DFT results

When the (100) ordered Ta₃W₀.₅Mo₀.₅ surface (I4/mmm) (6.9 Å slab) is calculated with r2SCAN meta-GGA, the electron work function is 4.81 eV.
When the (110) PdAg₂GaF₆ surface (P1̄) (9.7 Å slab) is calculated with DFT-LDA (remark: doubtful: it includes the strain energy of another functional's geometry), the E_surf is 0.82 J m-2.
We ran mBJ on KPO₂H₂ (C2/c) and found that its calculated maximum gap around the Fermi energy is 8.290 eV and its calculated HOMO-LUMO gap is 8.290 eV.
When Bi (P63/mmc) is calculated with DFT-LDA (remark: doubtful: the k-mesh, or the interpolation on it, may be too coarse), the density of states within about 0.2 eV of the Fermi energy is 0.442 states/eV per atom and the avg. Fermi velocity vF is 2.722 10⁵ m/s.
When the (100) surface of BaAu2P4 (Fddd) (8.2 Å film) is calculated with PET-OMAD-S (machine-learned potential), the E_surf is 0.93 J m-2.
We ran HSE06 hybrid DFT on CaLaCo₄Ge₄ (P4/mmm) and found that its density of states within about 0.4 eV of the Fermi energy is 0.306 states/eV per atom.
When a neutral La vacancy in LaGe₅ (Immm) (Ge-rich limit, 24-atom supercell) is calculated with MACE-MPA-0 (machine-learned potential), the E_f is 2.03 eV.
We ran TM on PdIn (P2₁3) and found that its calculated E_gap is 0.00 eV. Experimentally, PdIn (B2, Pm-3m) has a band gap of 0 eV (a metal, no gap).
When a neutral Ga antisite on the In site (next to 4 As) in ordered In₀.₇₅Ga₀.₂₅As₀.₇₅Sb₀.₂₅ (Amm2) (32-atom host supercell) is calculated with r2SCAN meta-GGA, the average nearest-neighbor outward relaxation at the defect site is -0.136 angstrom and the greatest distance moved by any host atom is 0.143 angstrom.
When a Cl dopant on a Se site in a sheet of PtSSe (1 of 12 replaced) is calculated with mBEEF (remark: doubtful), the electron work function is 5.24 eV.
When AlGaNb2O8 (P-1) is calculated with GGA-PBEsol (remark: doubtful), the hole conductivity effective mass (directional harmonic mean) is 2.125 mₑ.
We ran GAM on the (101) BaNiAuP surface (P4/nmm) (3.7 Å slab) (remark: doubtful: it includes the strain energy of another functional's geometry) and found that its E_surf is 0.43 J m-2.
When alpha-WP₂ is calculated with SOGGA (remark: doubtful: it includes the strain energy of another functional's geometry), the formation energy from the elements is -0.50 eV per atom.
When the (110) MnRhNiGa surface (F4̄3m) (4.2 Å slab) is calculated with MACE-MPA-0 (machine-learned potential), the E_surf is 1.44 J m-2.
We ran GGA-PBEsol on the (100) surface of WRhNi6 (I4/mmm) (9.1 Å film) and found that its mean nearest-neighbour (NN) spacing is 2.417 angstrom, its vertical distance between the film's topmost and bottommost nuclei is 7.275 angstrom and its shortest nearest-neighbor distance is 2.361 angstrom.
We ran GGA-PBEsol on the (100) TiPd₃ surface (I4/mmm) (5.8 Å slab) and found that its density of states within about 0.2 eV of the Fermi energy is 0.891 states/eV per atom.
When a Co dopant on a Mo site in A15 Mo₃Al (doped with 16.7% cobalt) is calculated with HSE06 hybrid DFT, the density of states within about 0.4 eV of the Fermi energy is 0.361 states/eV per atom, the spin polarization near the Fermi level is 12.82 %, the net magnetic moment of the simulation cell (spin only) is 1.754 Bohr magnetons and the highest spin moment of any atom is 2.043 Bohr magnetons.
We ran HSEsol on GdPt₂Si₂ (P4/nmm) and found that its calculated E_gap is 0.00 eV.
When the (010) ZrCoGe surface (Pnma) (5.8 Å slab) is calculated with WC, the density of states within about 0.2 eV of the Fermi energy is 0.770 states/eV per atom.
We ran HSE06 hybrid DFT on the (101̄0) CoAuCuSn₃ surface (P3̄m1) (10.6 Å slab) (remark: doubtful: it includes the strain energy of another functional's geometry) and found that its E_surf is 0.99 J m-2.
We ran HSE06 hybrid DFT on the (100) Cs₂VF₄ surface (I4/mmm) (4.2 Å slab) (remark: not the ground state) and found that its E_surf is 0.30 J m-2.
We ran DFT-LDA on a Cd dopant on a Ga site (site 1 of 2) in ordered Sc₀.₂In₀.₄Ga₀.₄N (R3m) (1 of 6 replaced) (remark: doubtful: a missing or small moment may come from starting with too little spin, or none) and found that its net magnetic moment of the simulation cell (spin only) is 0.000 Bohr magnetons and its highest spin moment of any atom is 0.000 Bohr magnetons.
We ran GGA-PBEsol on MnTa₂S₄Se₂ (P3m1) (remark: not the ground state) and found that its density of states within about 0.4 eV of the Fermi energy is 0.617 states/eV per atom, its spin polarization near the Fermi level is -2.66 % and its highest spin moment of any atom is 3.074 Bohr magnetons.
When a P dopant on a S site in CaPd₃S₄ (Pm3̄n) (1 of 16 replaced) is calculated with HSE06 hybrid DFT (remark: doubtful: the moment doesn't fit the electron count, so bands are partly filled on this k-mesh), the calculated HOMO-LUMO gap is 0.000 eV, the net magnetic moment of the simulation cell (spin only) is 0.750 Bohr magnetons and the highest spin moment of any atom is 0.273 Bohr magnetons.